DFT results

rhombohedral MgHg₃S₂Se₂ (space group R3m) by OFR2 -> mean density of states in a window of roughly ±0.2 eV centred on EF 0.423 states/eV per atom
InAl5P6 (space group C222), -2.25% biaxial strain in the (001) plane by GGA-PBEsol -> average electron effective mass 0.34 m0
MoW2Se3Te3 (space group P3m1) by rev-vdW-DF2 -> volume per atom 23.1 Å³ per atom
LiIrSi2O6 (space group R3) by r²SCAN -> ΔHf -2.03 eV per atom
monoclinic Ag₂Cd₂InGa (space group Pm), +1.2% biaxial strain in the (001) plane by PET-OMAD-S (machine-learned potential) -> energy difference ΔE with respect to the unstrained lattice 1.266 meV atom⁻¹, ⟨σ∥⟩ (tension positive) 0.841 GPa
Ba3SSe2 (space group P-3m1) by LDA -> volume per atom 33.2 Å³ per atom
orthorhombic Ag₃PS₄ (space group Pmn2₁), -3.6% uniaxial strain along [010] by GLLB-SC -> average electron effective mass 0.23 m0
tetragonal VMo₈ (space group I4/mmm) by mBEEF -> calculated Eg 0.00 eV
hexagonal Hf₅Al (space group P6̄2m) by PET-MAD-S 1.6 (machine-learned potential) -> ΔHf -0.11 eV per atom
Hg3SeTe2 (space group I-4m2) by GGA-PBEsol -> a 4.538 Å, lattice parameter c 19.07 Å, density 7.912 g/cm^3, avg. NN distance rNN 2.752 Å, shortest bond length from Te to its first coordination sphere 2.810 Å, maximum first-shell Te–neighbour separation r_max 2.812 Å
orthorhombic TiNb₂Mo₃ (space group Cmmm), +0.75% biaxial strain in the (010) plane by GGA-PBEsol -> volume per atom 16.0 Å³ per atom
orthorhombic NaCa₂Ga₄ (space group Immm), -2.25% biaxial strain in the (100) plane, other dimensions held by r²SCAN -> mean density of states in a window of roughly ±0.2 eV centred on EF 0.373 states/eV per atom, ⟨σ∥⟩ (tension positive) -3.058 GPa